Formula & Space group & System & Functional & Remark & Density of states within about 0.4 eV of the Fermi level [states/eV per atom] \\
\hline
V5Au & Cmmm & - & HSE12s & - & 0.714 \\
W2TiMoS8 & Pmm2 & neutral S vacancy (next to 2 Ti and 1 W), 24-atom cell & rVV10 & doubtful: the average over energy may be far from the value at the Fermi level itself, and can even change the other way & 0.195 \\